Simulation summary

CoGd6Te2 (P-62m, no. 189) (-1% [0001] uniaxial strain) was studied in PBEsol+DMFT, where its largest lasting moment of a d shell in the paramagnet equals 0.152 μB, its largest instantaneous moment of a d shell equals 1.456 μB and its mass enhancement of the quasiparticles equals 1.056.
Within PBEsol+DMFT, Co2FeHf3 (P-3m1, no. 164) is found to have a largest lasting moment of a d shell in the paramagnet of 0.548 μB, a largest instantaneous moment of a d shell of 1.692 μB and a mass enhancement of the quasiparticles of 1.746.